Task: estimate the r²SCAN result for V(B) in h-BN (P63/mmc, No. 194) (net spin 2 μB at charge -1 and 1 μB at charge -2) (remark: this method missed its lab check).
Answer: (2-/-) defect level above the top of the valence band 3.41 eV and (2-/-) defect level below the bottom of the conduction band 1.38 eV